Calculated properties

formula  space group  system  method  electronic density of states near the Fermi level (within about 0.2 eV) [states/eV per atom]
PtAl₃ intermetallic  No. 123  keeping the CuAl₃ lattice  PBE  0.313
HfZr₃C₃N  No. 160  biaxially strained by +0.8% in the (0001) plane  AM05  0.163